Calculated properties

We ran ωB97M-V/SMD//B3LYP-D4 on the first intermediate in the aqueous cleavage of the Si-O bond of SiF3-OGa(OH)2(H2O) (a cluster model of a silicate of Ga) by acid hydrolysis with H3O⁺ (3 further explicit waters, etchant at 1 mol/L, associative path; at this point: adduct) and found that its bond order (Wiberg) of the Si–O linkage to the departing fragment is 0.84, its partial charge on the central Si from IAO population analysis is 2.01 e and its leaving-oxygen IAO charge is -1.03 e.